First-principles data

CoNiSi2 (Pmn2_1) (-2% biaxial strain in the (100) plane) was studied in GFN1-xTB (tight binding), where its energy relative to the unstrained cell equals 5.567 meV/atom and its mean in-plane stress, positive in tension equals -2.977 GPa.
Within PBE+D3(BJ), GaInPSb (Pmm2) (+2% biaxial strain in the (001) plane, other dimensions held) is found to have an energy relative to the unstrained cell of 7.545 meV/atom and a mean in-plane stress, positive in tension of 2.345 GPa.